Simulation summary

- Ca3Pt2 (P-3m1): r²SCAN λ at the reflectance dip 480 nm, dip reflectance 34 %
- Sc4Ni2RhCu (R-3m): r²SCAN λ at the reflectance dip 410 nm, dip reflectance 32 %
- VMn2Rh (P4/mmm): r²SCAN λ at the reflectance dip 600 nm, dip reflectance 48 %
- MgHf2P3 (P-3m1): r²SCAN λ at the reflectance dip 650 nm, dip reflectance 31 %
- La-Cu-Zn-Al compound La2CuZnAl6 (P4mm, tetragonal): r²SCAN λ at the reflectance dip 460 nm, dip reflectance 57 %
- Y-Ga-Al compound Y2Ga3Al (Cm, monoclinic): r²SCAN λ at the reflectance dip 640 nm, dip reflectance 49 %
- Nb3InB2 (niobium indium boride) (P63/mmc, hexagonal): r²SCAN λ at the reflectance dip 560 nm, dip reflectance 46 %
- La6P2SeS3 (C2/m, monoclinic): r²SCAN+rVV10 λ at the reflectance dip 640 nm, dip reflectance 6 %
- Hf4C2BiP (P-6m2, hexagonal): r²SCAN λ at the reflectance dip 400 nm, dip reflectance 35 %
- La8PSe4S3 (R-3m, rhombohedral): r²SCAN+rVV10 λ at the reflectance dip 550 nm, dip reflectance 11 %
- Ni-Pt-Zn-Sn compound NiPtZn3Sn2 (P63/mmc, hexagonal): r²SCAN λ at the reflectance dip 620 nm, dip reflectance 53 %
- SrPtGe (strontium platinum germanide) (I41md, tetragonal): r²SCAN λ at the reflectance dip 570 nm, dip reflectance 43 %
- TiIrAl (P-62m): r²SCAN λ at the reflectance dip 600 nm, dip reflectance 54 %
- Ac4AlTe3 (actinium aluminum telluride) (Pm-3m, cubic): r²SCAN+rVV10 λ at the reflectance dip 410 nm, dip reflectance 23 %
- ZrNiRuAl (F-43m): r²SCAN λ at the reflectance dip 580 nm, dip reflectance 42 %
- Ba-Zn-Ga compound BaZn2Ga2 (I4/mmm, tetragonal): r²SCAN λ at the reflectance dip 430 nm, dip reflectance 50 %
- CaPtSi (calcium platinum silicide) (P213, cubic): r²SCAN λ at the reflectance dip 400 nm, dip reflectance 47 %
- Co2FeSi (P4/mmm): r²SCAN λ at the reflectance dip 660 nm, dip reflectance 46 %
- BaSrIr2N2 (barium strontium iridium nitride) (P-4m2, tetragonal): r²SCAN λ at the reflectance dip 550 nm, dip reflectance 36 %
- Mn-Ru-Pd-Ga compound MnRuPdGa (F-43m, cubic): r²SCAN λ at the reflectance dip 670 nm, dip reflectance 47 %
- Mn-Ru-Al compound MnRu3Al2 (Cmmm, orthorhombic): r²SCAN λ at the reflectance dip 520 nm, dip reflectance 44 %
- HfZnSi (hafnium zinc silicide) (Pnma, orthorhombic): r²SCAN λ at the reflectance dip 410 nm, dip reflectance 47 %
- Ni4Al3Si (P4/mmm): r²SCAN λ at the reflectance dip 670 nm, dip reflectance 35 %
- SrPd4Sn12 (Im-3): r²SCAN λ at the reflectance dip 650 nm, dip reflectance 63 %